gas-phase dissociative ionization e⁻ + MoCp(CO) → Mo(CO) + Cp⁺ + 2 e⁻; B2GP-PLYP-D3(BJ)//ωB97X-D3(BJ) (remark: not checked against measurements; a ground state's spin is unsure; spin-contaminated); 0 K thermochemical limit for the reaction 12.75 eV
the reaction CH3OH* → CH3O* + H* on Rh(111) precovered with 6.0 CO per nm², 1.01 nm² cell; rev-vdW-DF2 (remark: not checked against measurements); reaction energy with each species adsorbed separately 0.02 eV
one Br dopant at a first-layer Cu lattice site of the Cu(111) slab, bromine relaxes away from the ideal site; r²SCAN+rVV10 on rescaled rev-vdW-DF2 geometries (remark: the same calculation in rev-vdW-DF2 missed its lab check on pure metals); E_f(Br_Cu) vs. HBr(g) − 0.5 H2(g) and solid Cu -0.94 eV; solute segregation energy (zero at the corresponding site 4.1 Å deep, negative where this site is more stable) -3.54 eV
rupture of the Si–N linkage upon HF2⁻ attack on SiF3–NH2 (a molecular model of silicon nitride) in aqueous media, plus 3 explicit H2O, etchant conc. 1 M, proceeding associatively on a path other than the lowest found; PBE0-D3(BJ)/SMD//B3LYP-D4 (remark: this method missed its lab check; rough, as a constrained structure stands in for a saddle; ωB97M-V's Si-N barriers are far below those from measured etch rates); Gibbs free energy of activation ΔG‡ at 25 °C for the greatest climb from the reactants or any previously reached minimum 61.6 kJ/mol
hydroxylated monoclinic HfO2(-111), with 2.3 terminal OH and 2.3 bridging OH per nm², O atom (bonded to C and Hf; accepting an H bond from O) of intact adsorbed Hf(OMe)4, coverage 0.76 per nm²; r²SCAN+rVV10 (remark: a bond of the surface opens); O-C bond distance 1.42 angstrom; O-Hf bond distance 2.04 angstrom; length of the hydrogen bond accepted from oxygen, measured between H and the acceptor 1.68 angstrom; height above the topmost non-hydrogen atom of the adsorbate-free surface 1.1 angstrom
monoclinic IGZO (P2/m), V_{Zn}–V_{O} complex, cation-ordered structure, lowest-energy configuration for each charge state; HSE06 (remark: the supercell may bias an open shell's anisotropy; a charge isn't stable at this strain; not checked against measurements); E_f(strained) − E_f(unstrained) for q = +1 at E_F = E_VBM, hydrostatic ΔV/V_0 = -1.5% 11 meV; E_f(strained) − E_f(unstrained) for q = +1 at E_F = E_VBM, hydrostatic ΔV/V_0 = +1.5% -35 meV; formation energy at -2% (001) biaxial strain relative to the unstrained crystal, charge state +1, Fermi level at the valence band maximum 202 meV; formation energy at +2% (001) biaxial strain relative to the unstrained crystal, charge state +1, Fermi level at the valence band maximum -242 meV; formation energy change ΔE_form at the VBM for defect charge +1 (uniaxial stress ∥ [100], -1% strain) 73 meV; formation energy change ΔE_form at the VBM for defect charge +1 (uniaxial stress ∥ [100], +1% strain) -81 meV
interstitial H at the (112)[1-10] symmetric tilt grain boundary in θ-CuAl2, 0.83 nm² per solute atom; r2SCAN (remark: not checked against measurements); energy of the solute at its most stable segregation site minus that at an interstitial site in bulk CuAl2 -0.12 eV
Σ9 (114)[1-10] symmetric tilt grain boundary in L12 Al3Sc; PBEsol (remark: not checked against measurements); grain boundary energy per unit area 0.854 J/m^2
hexagonal tantalum nitride (P-6m2), WC-type phase, compressed in the [2-1-10] direction under uniaxial stress conditions; r2SCAN; Young's modulus E in the linear elastic regime 595 GPa
clean (0001) surface of ruthenium, reaction Ru(chd)(CO)3 → C9H7O3Ru* + H* (by C-H scission; Ru(chd)(CO)3 = tricarbonyl(1,3-cyclohexadiene)ruthenium) at a full inhibitor layer of butanal (bound by butanal → C4H7O* + ½ H2; 3.8 per nm²), 1.57 nm² supercell, gas pressure 10 Pa; transition-state theory on r²SCAN+rVV10 (remark: not checked against measurements; a product has no bond to the surface, and might desorb; assumes that the H is carried off; the inhibitors move aside, over an unknown barrier; with estimated vibrations); log10(net TOF / s⁻¹) at 150 °C, without competing reactions -9.6; log10(net TOF / s⁻¹) at 250 °C, without competing reactions -8.6; log10(net TOF / s⁻¹) at 350 °C, without competing reactions -7.8
HN(CH3)2 on Mo(321); rev-vdW-DF2 (remark: this method missed its lab check on binding energies); adsorption Gibbs free energy ΔG_ads(T, p) at T = 200 °C and p = 10 Pa, harmonic approximation -0.18 eV; adsorption Gibbs free energy ΔG_ads(T, p) at T = 300 °C and p = 10 Pa, harmonic approximation 0.07 eV; adsorption Gibbs free energy ΔG_ads(T, p) at T = 400 °C and p = 10 Pa, harmonic approximation 0.31 eV
alpha-quartz silica, point defect S_{O}, chemical potentials referenced to the elemental phases; HSE06 (remark: not checked against measurements); defect formation energy at mid-gap 4.19 eV; ground-state defect charge for E_F − E_V = E_g/2 0.00 e; defect formation energy at the valence band maximum (q = +1) 2.64 eV; defect formation energy at the valence band maximum (q = 0) 4.19 eV; defect formation energy at the valence band maximum (q = -2) 19.51 eV
hexagonal yttrium (P6_3/mmc), γ-line for a rigid shift of 1/3[-1-123] on the (11-22) plane; PBEsol on r²SCAN geometries (remark: not checked against measurements); unstable SFE with out-of-plane relaxation only 704 mJ/m²
CH3CC adsorbed on Ni(111); r²SCAN+rVV10//rev-vdW-DF2 (remark: the same calculation in rev-vdW-DF2 missed its lab check); formation energy relative to CH4(g) and H2(g) 3.30 eV
m-ZrO2 (001) slab in vacuum (P21/c, 4 cation layers), bare slab, in-plane cell relaxed, areas from the unrelaxed cell; one-shot HSE06 on r²SCAN+rVV10 orbitals and geometries (remark: not checked against measurements; the film left that phase as it relaxed, and what it became depends on the search); surface excess energy per unit area relative to the parent crystal, averaged over both sides 0.875 J/m^2; ΔE vs. bulk monoclinic (P21/c) 366.6 meV per cation
outward diffusion of F at the Si-terminated C54-TiSi2(111) surface, axes a < b < c, the most weakly bound atom of an adsorbed layer of 10.3 F atoms/nm² (7 per cell), with the others left on the surface, from its most stable site up to 2.15 Å deep to that on the surface; BEEF-vdW on rescaled rev-vdW-DF2 geometries (remark: not checked against measurements; the clean surface is partly reconstructed; the layer reconstructs the surface, and other reconstructions may be lower; a whole plane shifted sideways, so it may depend on the slab's size; the saddle leads to a state with a displaced host atom); overall barrier height excluding zero-point energy 0.20 eV